trigonal AuGe4 [P3121, #152] by LDA (remark: doubtful: it includes the strain energy of another functional's geometry) -> formation energy 0.2 eV atom⁻¹
tetragonal Sc4Si2N [I4/mmm, #139] by PET-OMat-S (machine-learned potential) -> Hill-averaged shear modulus GH 59.91 GPa, Hill Young's modulus EH 149.2 GPa, elastic tensor component C11 216.2 GPa, elastic tensor component C12 29.39 GPa, elastic tensor component C13 49.10 GPa, elastic tensor component C33 190.2 GPa
trigonal InAl5PSb5 [P3m1, #156] by vdW-DF2 -> lowest zone-center optical phonon frequency (negative if imaginary) 28.80 1/cm
Ba2UCrO6 [Fm-3m] by PBEsol+U -> magnetization M 0.4 Bohr magnetons per atom
Mn2NiAu3 [Cmmm] by PBEsol+DMFT -> calculated bandgap energy 0.0 eV
MnFe3PtNi3 [Imm2], +0.5% biaxial strain in the (001) plane by PET-OMat-S (machine-learned potential) -> volume 12 Å³ per atom
orthorhombic BaCo2Si [Pmmn, #59] by PBEsol -> formation energy -0.3 eV atom⁻¹
AgPS [Pnma], +1.5% shear strain between [010] and [100] by WC -> calculated bandgap energy 0.0 eV
orthorhombic ZnGaF5 [Immm, #71], +3% uniaxial strain along [100] by HSE06 -> calculated smallest direct gap 6.651 eV, tension-positive uniaxial stress 5.230 GPa
tetragonal Sc5CoGa4 [P4/mmm, #123] by PBEsol -> magnetization M 0.1 Bohr magnetons per atom
triclinic IFCl2 [P-1, #2] by r2SCAN+D3(BJ) (remark: doubtful) -> hole effective mass (harmonic mean over directions) 5.101 m0
rhombohedral AuZn5Ga4 [R-3m, #166] by SevenNet-l3i5 (machine-learned potential) -> formation energy 0.0 eV atom⁻¹
tetragonal AgBiTe2 [P4/mmm, #123] by PBEsol -> calculated bandgap energy 0.0 eV [experimental value: AgBiTe2 (rocksalt (B1), Fm-3m): band gap = 0.3 eV]
rhombohedral CdGa4Bi4Se [R3m, #160], at 6 GPa by HSE06 -> calculated bandgap energy 0.0 eV
tetragonal LaAg2SbO2Se2 [P4mm, #99] by SevenNet-0 (machine-learned potential) (remark: without LO-TO splitting) -> highest phonon wavenumber at q = 0 (without LO–TO splitting) 400 1/cm
beta-BeO by LDA (VWN) -> hole effective mass (harmonic mean over directions) 1.190 m0